First-principles data

According to DFT (r2SCAN), Cr2CaO7 (space group #4) (remark: signs depend on the cell's orientation) has a piezoelectric stress coefficient e14 of 0.01 C/m², a piezoelectric stress coefficient e16 of -0.04 C/m², a piezoelectric stress coefficient e21 of -0.12 C/m², a piezoelectric stress coefficient e22 of -0.04 C/m², a piezoelectric stress coefficient e23 of -0.19 C/m² and a piezoelectric stress coefficient e25 of -0.01 C/m².
At the DFT (r2SCAN) level, the Ir(4f) photoemission peak of Zn6IrCo (space group #25) (reference: iridium, in space group 225) shows a Fermi-level-referenced binding energy (BE) of 59.72 eV, a chemical shift of the core level of -1.08 eV, an initial-state core-level shift of -1.26 eV and a core-level shift due to final-state effects of 0.18 eV.